Calculated properties

tetragonal FeMnScSi2 (space group I-4m2) by DFT-r2SCAN → net magnetization 0.84 Bohr magnetons per atom
cubic Au6Ca2Ge (space group Fm-3m) by DFT-r2SCAN → interband ε_2 at 0.5 eV 72, interband ε_2 at 0.75 eV 50, interband ε_2 at 1 eV 24, interband ε_2 at 1.25 eV 13, interband ε_2 at 1.5 eV 9.0, interband ε_2 at 2 eV 15
Sr2Mg6Zn (space group C2/m) by DFT-r2SCAN → ρ × λ (worst axis) 20.4 ×10⁻¹⁶ Ω m²
tetragonal Ga3Pt4Ca2As (space group P-4m2) by DFT-r2SCAN → plasma frequency 3.26 eV, Fermi-surface rms average of v_F 5.26 ×10⁵ m/s, product of resistivity and mean free path 25.3 ×10⁻¹⁶ Ω m², ω_p,min 1.76 eV, maximum plasma frequency 3.79 eV, product of bulk resistivity and mean free path (ρ_0λ) along the optimal axis 18.5 ×10⁻¹⁶ Ω m²
CaIrZnGe2 (space group I-4m2) by DFT-r2SCAN → interband ε_2 at 3 eV 11, interband ε_2 at 5 eV 8.6
tetragonal GaRu4Zr5 (space group P4/mmm) by DFT-r2SCAN → formation energy from the elements -0.66 eV per atom
monoclinic C19H16N4O (space group Cc) by r2SCAN+rVV10 → conduction-band effective mass 22.00 m0
rhombohedral MoPr6O12 (space group R-3) by r2SCAN shifted to the HSE06 gap (remark: 4f levels left out) → direct-transition absorption onset at α = 1 × 10⁴ cm⁻¹ 3.57 eV, theoretical offset of the absorption onset above the band gap 0.06 eV, direct-transition absorption onset at α = 10 × 10⁴ cm⁻¹ 4.02 eV, α_direct at λ = 589 nm 0.00 per μm, ideal PCE at 0.5 μm absorber thickness (direct transitions only) 1.0 %
rhombohedral NpLiNa2I6 (space group R3) by r2SCAN+U → formation energy from the elements -1.43 eV per atom
monoclinic Zn8AgCu2 (space group C2/m) by DFT-r2SCAN → intensity reflection coefficient at 450 nm 75 %, intensity reflection coefficient at 550 nm 74 %, intensity reflection coefficient at 633 nm 76 %, intensity reflection coefficient at 650 nm 77 %
rhombohedral PtCoN (space group R-3m) by DFT-r2SCAN → formation energy from the elements 0.00 eV per atom
monoclinic strontium molybdate(VI) (space group P2_1/c) by r2SCAN shifted to the HSE06 gap → long-wavelength index of refraction 1.92, ion-clamped dielectric constant 3.69, real part of the complex refractive index at 589 nm 1.96, birefringence in the long-wavelength limit 0.080, optical birefringence at 589 nm 0.087, Abbe value 34 [experiment: SrMoO4 (I41/a): refractive index 1.91 (at 589 nm)]